Simulation summary

rhombohedral O1 P1 Zr3 [No. 161], R3 order with 100% unlike pairs by DFT (r2SCAN) => atomic volume 17.5 A^3/atom
Nb2CoNiSi2 [R-3m] by hybrid DFT (HSE06) => formation energy per atom 0.01 eV per atom
triclinic C$_8$H$_{12}$O$_4$ [No. 2], at 8 GPa by DFT (LDA) => average electron effective mass 2.60 m0
trigonal I1 Ni1 O6 Rb1 [No. 149] by TASK => median optical transition energy 4.154 eV
Zr4Cu4Si3Ge [Pm] by DFT (r2SCAN) => mean density of states in a window of roughly ±0.4 eV centred on E$_F$ 0.413 states/eV per atom
monoclinic Cd1 Na2 S3 Se1 Si1 [No. 3] by PET-OMat-S (machine-learned potential) => formation energy per atom -0.86 eV per atom
tetragonal Fe1 Ir2 Mo1 [No. 123], +2.4% uniaxial strain along [001] by hybrid DFT (HSE06) => mean density of states in a window of roughly ±0.2 eV centred on E$_F$ 0.409 states/eV per atom, average v$_F$ 5.193 10⁵ m/s, ΔE vs. the undeformed cell 10.93 meV/atom, uniaxial stress (+ tensile, − compressive) 11.11 GPa
cubic Al1 Hf7 N2 [No. 225], on the lattice of Ti7AlN2 by PET-MAD-S 1.6 (machine-learned potential) => polycrystalline longitudinal sound velocity 5.783 km s⁻¹, speed of sound (shear waves, polycrystal) 2.916 km s⁻¹, Debye temperature (elastic) 402.3 K